First-principles data

| Compound | Case | Theory | Remark | Result |
|---|---|---|---|---|
| amorphous-phase MgSiO$_3$ | reaction Si-O + HBr → Si-Br + H-O of one molecule with one Si-O bond, for cleavage of one typical Si–O bond of length 1.61 Å, Si center bound to 4 O, departing O bound to 1 Si and 2 Mg, angles at O of 112° and 125° to the bond | r2SCAN on r2SCAN+rVV10 geometries | the same calculation in r2SCAN+rVV10 missed its lab check on reaction energies; a learned potential made the glass; other bonds change too; the search is unsure in glasses with a metal; the molecule splits at another bond first; counted from a lower form of the glass | reaction energy (from the free gas and the empty glass, negative if favourable) 1.66 eV |
| elementary step *SiClI$_2$ → *SiClI + *I on tetragonal-phase MoSi$_2$(110) with mixed Mo/Si termination | - | RPBE//rev-vdW-DF2 | not checked against measurements | reaction energy (each species adsorbed separately) 0.01 eV |
| the reaction Si3H8* + Br* → SiH3SiH2SiH2* + HBr* on Si-terminated NbSi2(10-12) precovered with 6.5 Br per nm² | 1.53 nm² cell | r2SCAN+rVV10//rev-vdW-DF2 | not checked against measurements; the surface itself rearranges; an adsorbed state may be short-lived | reaction energy (each species adsorbed separately) 0.43 eV |
| the reaction CH3OH* → CH3* + OH* on Mo(110) precovered with 2.7 CH2CHCH2 per nm² | 1.12 nm² cell | optB88-vdW//rev-vdW-DF2 | not checked against measurements | reaction energy (each species adsorbed separately) -1.70 eV |
| the reaction NH3* → NH2* + H* on Rh(211) precovered with 2.8 CH2CHCH2 per nm² | 1.07 nm² cell | rev-vdW-DF2 | not checked against measurements | reaction energy (each species adsorbed separately) -0.07 eV |
| surface reaction CCCH$_2$CH$_2$C(O)O_ads → CCCH$_2$CHC(O)O_ads + H_ads on single-crystal Ir(100) | - | optB88-vdW//rev-vdW-DF2 | not checked against measurements | reaction energy (each species adsorbed separately) 0.11 eV |
| the reaction Al(N(CH3)2)I* → Al(N(CH3)2)* + I* on Al/Cu-terminated η2-CuAl(001) (axes b < c < a) | - | rev-vdW-DF2 | this method puts whole depositions too far uphill | reaction energy (each species adsorbed separately) 0.10 eV |
| a-C:H network whose H atomic fraction is 36% (represented by C$_{96}$H$_{54}$) | reaction C-C + HBr → C-Br + H-C of one molecule with one C-C bond, at one 1.58 Å bond picked for a low transition state, with the attacked C bonded to 1 H and 2 C, and the leaving C to 4 C at angles of 91°, 113° and 133° to the bond | r2SCAN on r2SCAN+rVV10 geometries | the same calculation in r2SCAN+rVV10 missed its lab check on reaction energies; the glass is a bond-switching model; the search may have missed a lower form | reaction energy (from the free gas and the empty glass, negative if favourable) -0.67 eV |
| reaction Al(N(CH3)2)(acac)* → Al(N(CH3)2)* + acac* on Al/Cu-terminated θ-CuAl2(101) | acac: acetylacetonate | RPBE//rev-vdW-DF2 | this method puts whole depositions too far uphill | reaction energy (each species adsorbed separately) 0.34 eV |
| hydroxylated rutile SnO$_2$(110) with terminal OH at 4.7 nm⁻² and bridging OH at 4.7 nm⁻² | reaction OH* + NH3 → NH2* + H2O (surface group's replacement), surface cell area 1.29 nm² | r2SCAN+rVV10 | not checked against measurements; other bonds change too; sensitive to the slab's thickness | reaction energy (from the separated reactants to the separated products) -0.01 eV; desorption energy of the gaseous product 0.20 eV |
| cleavage of hydrogen from surface-bound CH$_3$CH(CH$_2$)CH$_3$, with CH$_3$C(CH$_2$)CH$_3$ and H both staying adsorbed, on NiAl(100) terminated by aluminum | - | RPBE//rev-vdW-DF2 | not checked against measurements | reaction energy (each species adsorbed separately) -0.08 eV |
| Ge(111) with every top Ge atom bearing a single Br | etch step (*Ge)2GeBr2 + F(g) → (*Ge)GeBr2F + *Ge• (F• breaking the Ge-Ge back bond; once the site has reacted with 1 Br2), surface unit cell of 1.25 nm² | HSE06-D3(BJ)//r2SCAN+rVV10 | not checked against measurements; an adsorbed atom starts beneath the surface; includes the strain of a crowded layer; other bonds change too | reaction energy (from the separated reactants to the product) -4.73 eV |
| clean TiN(100) slab | etch step *NH2 + *NH → *N + NH3(g) (NH3 forming from NH2 and a neighbouring NH; once the site has reacted with 3 HCl), surface unit cell of 1.16 nm² | r2SCAN+rVV10 | not checked against measurements; other bonds change too; the initial surface may have a lower form; the reference surface relaxed to a lower form | reaction energy (to the separated products) 0.27 eV |
| the reaction H2O* → OH* + H* on Ru(10-15) precovered with 1.2 dmpd per nm² | 1.69 nm² cell, dmpd: 2,4-dimethylpentadienyl | optB88-vdW//rev-vdW-DF2 | not checked against measurements | reaction energy (each species adsorbed separately) -0.80 eV |
| the reaction NiCl2* → NiCl* + Cl* on Ni/Si-terminated NiSi(111) precovered with 5.2 CH3 per nm² | 1.16 nm² cell | RPBE//rev-vdW-DF2 | this method puts whole depositions too far uphill; the layer rearranges into a higher form than its reference, and a lower one may exist; it may split as it lands | reaction energy (each species adsorbed separately) -0.23 eV |
| the reaction MoOI* → MoI* + O* on Si-terminated Mo5Si3(110) | - | rev-vdW-DF2 | this method puts whole depositions too far uphill | reaction energy (each species adsorbed separately) -0.08 eV |
| amorphous Si$_3$N$_4$ terminated with 4.3 F atoms and 4.3 NH groups per nm² | etch step (*N)3SiF + H(g) → (*N)2SiHF + *N• (H• breaking the Si-N back bond, from the Si side), site Si initially bonded to F (1.58 Å), N (1.73 Å), N (1.77 Å) and N (1.80 Å), breaking the 1.80 Å bond, 1.16 nm² cell | r2SCAN+rVV10 | not checked against measurements; its edge-sharing tetrahedra may be unusually reactive; one patch of a glass that a learned potential made; one site of one small amorphous model; the surface is metastable, as it has a lower form | reaction energy (from the separated reactants to the product) -0.61 eV |
| reaction C6H6* → cyclo[CCHCHCHCHCH]* + H* on Si/Ti-terminated C54-TiSi2(131) (axes a < b < c) | - | r2SCAN+rVV10//rev-vdW-DF2 | not checked against measurements | reaction energy (each species adsorbed separately) 0.12 eV |
| Ta(110) bearing 4.9 terrace Cl per nm² | etch step *TaOCl + *Cl → TaOCl2(g) (the Ta is an adatom, and takes Cl from the terrace), surface unit cell of 1.23 nm² | r2SCAN+rVV10 | not checked against measurements | reaction energy (to the adsorbed products, before desorption) 0.44 eV |
| the reaction SiCl3N(CH3)2* → N(CH3)2* + SiCl3* on Si-terminated HfSi(210) (axes b < c < a) | - | rev-vdW-DF2 | not checked against measurements | reaction energy (each species adsorbed separately) -1.27 eV |
| the reaction Cu(hfac)(vtms)* + O* → Cu(vtms)* + CF3C(O)2CHC(CF3)O* on Cu(111) | hfac: hexafluoroacetylacetonate, vtms: vinyltrimethylsilane, SiC5H12 | r2SCAN+rVV10//rev-vdW-DF2 | this method puts whole depositions too far uphill | reaction energy (each species adsorbed separately) -0.03 eV |
| amorphous-phase Ta$_3$N$_5$ | reaction Ta-N + CH3OH → Ta-OCH3 + H-N of one molecule with one Ta-N bond, mean of representative bonds, n = 3 | r2SCAN+rVV10 | this method missed its lab check on reaction energies; a learned potential made the glass; the search is unsure in glasses with a metal; many such bonds gave no path; at some sites the attacked bond doesn't fully break | reaction energy (from the free gas and the empty glass, negative if favourable) 2.44 eV |
| amorphous-phase Si$_2$N$_2$O | reaction Si-O + H2S → Si-SH + H-O of one molecule with one Si-O bond, mean of representative bonds, n = 3 | rev-vdW-DF2 on r2SCAN+rVV10 geometries | the same calculation in r2SCAN+rVV10 missed its lab check on reaction energies; a learned potential made the glass; at some sites the attacked bond doesn't fully break | reaction energy (from the free gas and the empty glass, negative if favourable) 2.60 eV |
| cleavage of fluorine from surface-bound PF$_3$, with PF$_2$ and F both staying adsorbed, on Ni$_2$Al$_3$(10$\bar{1}$1) terminated by aluminum | - | RPBE//rev-vdW-DF2 | not checked against measurements; an adsorbate has partly split | reaction energy (each species adsorbed separately) -0.94 eV |
| otherwise H-covered diamond(111) surface | reaction PH2* → PH* + H* (decomposition of an adsorbed fragment; the group's H moves to a surface C atom that is two bonds from its site) at two neighbouring top atoms (C-PH2 and bare C), 0.88 nm² surface cell | r2SCAN+rVV10 | not checked against measurements | reaction energy -0.77 eV |
| amorphous-phase La$_2$O$_3$ | reaction La-O + H2O → La-OH + H-O of one molecule with one La-O bond, lowest obtained in a survey of bonds of the same type | r2SCAN+rVV10 | this method missed its lab check on reaction energies; a learned potential made the glass; the search is unsure in glasses with a metal; the attacked bond doesn't fully break | reaction energy (from the free gas and the empty glass, negative if favourable) -2.15 eV |
| AlH(CH$_3$)$_2$* → AlH(CH$_3$)* + CH$_3$* step on Al-terminated RuAl(100) already holding 6.5 CH$_3$* per nm² | 1.07 nm² surface supercell | optB88-vdW//rev-vdW-DF2 | this method puts whole depositions too far uphill; the layer rearranges into a higher form than its reference, and a lower one may exist | reaction energy (each species adsorbed separately) 0.49 eV |
| hydrogen transfer from CH$_2$N* to the Sc/Si-terminated ScSi(010) surface (c < a < b axis convention) to give HCN* and H* | - | RPBE//rev-vdW-DF2 | not checked against measurements | reaction energy (each species adsorbed separately) 0.17 eV |
| otherwise clean α phase of the c(4×4) reconstruction of GaAs(001) | reaction H2(g) + CH3* → H* + CH4(g) (exchange with a surface group; the molecule's H atom bonds to the surface group's C atom, and the rest of the molecule stays on the surface) at a surface Ga atom, with H on a neighbouring As, dimer in the middle of its block, 1.28 nm² surface cell | rev-vdW-DF2//r2SCAN+rVV10 | not checked against measurements | reaction energy (from the separated reactants to the separated products) 0.53 eV; reaction energy (from the separated reactants to the separated products, at the best site found) -0.27 eV; reaction energy (from the separated reactants to the adsorbed products, before desorption) 0.39 eV |
| P-doped silica glass (PSG, atomic P/Si = 1/8, Si$_{32}$P$_4$O$_{74}$ supercell) | reaction P-O + CH3OH → P-OCH3 + H-O of one molecule with one P-O bond, mean of representative bonds, n = 3 | rev-vdW-DF2 on r2SCAN+rVV10 geometries | the same calculation in r2SCAN+rVV10 missed its lab check on reaction energies; the glass is a bond-switching model; at some sites the search may have missed a lower form | reaction energy (from the free gas and the empty glass, negative if favourable) 0.43 eV |
| clean InAs(110) slab | etch step SF4(g) → 2 F (each on 1 In) + SF2 (on 1 As) (SF4 breaking its S-F bond), surface unit cell of 1.57 nm² | RPBE//r2SCAN+rVV10 | not checked against measurements | reaction energy (from the separated reactants to the product) -0.73 eV |
| amorphous SiO2 with 4.1 OH per nm² | reaction O-H* + O-Ti(C5Me5)(OMe)2* → (O)2Ti(C5Me5)(OMe)* + MeOH (later ligand exchange; following O-H* + Ti(C5Me5)(OMe)3 → O-Ti(C5Me5)(OMe)2* + MeOH; the grafted Ti is bonded to one O of the surface), 1.45 nm² cell | RPBE//r2SCAN+rVV10 | not checked against measurements; one patch of a glass that a learned potential made | reaction energy (to the separated products, at the best site found) 0.38 eV |